Calculated properties

At the r2SCAN meta-GGA level, GdAgO2 (P6_3/mmc, hexagonal) shows a me* in the ab plane of 0.90 m0 and a me* along c of 0.43 m0.

At the r2SCAN meta-GGA level, LaTaPt2Sn2 (Pmn2_1, orthorhombic) shows a me*[100] of 0.73 m0, a me* along c of 0.76 m0 and an electron m* (∥ b) of 0.89 m0.

At the r2SCAN+rVV10 level, Na3Ce2YSe6 (C2/m, monoclinic) shows an effective electron mass at 6° to the ab-plane normal of 2.0 m0, an effective mass of electrons at an angle of 6° to the crystallographic a axis of 2.3 m0 and an electron m* (∥ b) of 2.3 m0.

At the r2SCAN meta-GGA level, YAuSnS3 (Cmcm) shows a me*[100] of 0.41 m0, a me* along c of 0.45 m0 and an electron m* (∥ b) of 0.49 m0.

At the r2SCAN+U level, PbCo2V2O8 (I4_1cd, tetragonal) shows a me* in the ab plane of 6.5 m0 and a me* along c of 9.9 m0.

At the r2SCAN+rVV10 level, C4H4CoN2O10V4 (P2_1/m, monoclinic) shows an effective mass of electrons at an angle of 6° to the crystallographic a axis of 2.1 m0 and an effective electron mass at 6° to the ab-plane normal of 18 m0.

At the r2SCAN+rVV10 level, RbSbSiS4 (P2_1/m, monoclinic) shows a me*[100] of 0.32 m0, an electron m* (∥ b) of 0.64 m0 and an effective mass of electrons along the ab-plane normal of 4.2 m0.

According to r2SCAN+rVV10, NaTl2PaTe4 (P2/m, monoclinic) has an electron effective mass me* at 2° to [101] of 4.2 m0, an electron m* (∥ b) of 5.0 m0 and an electron effective mass me* at 7° to [10−1] of 38 m0.

At the r2SCAN+rVV10 level, Zn4MnTe5 (I-4, tetragonal) shows a me* in the ab plane of 1.9 m0 and a me* along c of 0.72 m0.

According to r2SCAN meta-GGA, CaHgSiO4·H2O (Cc, monoclinic) has an effective mass of electrons at an angle of 18° to the crystallographic a axis of 0.73 m0, an electron m* (∥ b) of 0.79 m0 and an effective electron mass at 18° to the ab-plane normal of 0.85 m0.

At the r2SCAN+rVV10 level, NaSr2InCl8 (P2/m, monoclinic) shows an electron effective mass me* at 15° to [101] of 0.88 m0, an electron m* (∥ b) of 1.1 m0 and an electron effective mass me* at 13° to [10−1] of 1.1 m0.

At the r2SCAN+rVV10 level, K3Sm3ThSe8 (R-3m, rhombohedral) shows a me* in the ab plane of 0.64 m0 and a me* along c of 0.90 m0.